formula	space group	method	result
C18H16Cl4N2O2	P-1	HSE06	calculated smallest direct gap 2.58 eV; calculated Eg (with SOC) 2.51 eV
TaMnMg2N4	P2/m	r²SCAN	average net Bader charge per Mg atom 1.72 e; average net Bader charge per Mn atom 1.55 e; average net Bader charge per Ta atom 2.56 e; average net Bader charge per N atom -1.89 e
silver chromium thiophosphate	P2/c	r2SCAN+rVV10	average net Bader charge per Ag atom 0.48 e; average net Bader charge per Cr atom 1.38 e; average net Bader charge per P atom 1.38 e; average net Bader charge per S atom -0.77 e
brownmillerite FeMnCa2O5	-	HSE06	calculated band gap 2.79 eV
InPtTe	Pca2_1	r²SCAN	reflectivity (450 nm) 49 %; reflectivity (550 nm) 50 %; reflectivity (633 nm) 44 %; reflectivity (650 nm) 44 %
Al2Pd2Sr	I4/mmm	r²SCAN	reflectivity (450 nm) 62 %; reflectivity (550 nm) 80 %; reflectivity (633 nm) 83 %; reflectivity (650 nm) 84 %
Ti2Ca2BaH14	I4/mmm	r2SCAN shifted to the HSE06 gap	ordinary refractive index at 589 nm 2.18; c-axis refractive index at 589 nm 2.50
Tl3Nd2DyTe6	C2/m	r2SCAN+rVV10	Dy–Te nearest-neighbor distance 3.09 Å; Nd–Te nearest-neighbor distance 3.17 Å; Tl–Te nearest-neighbor distance 3.42 Å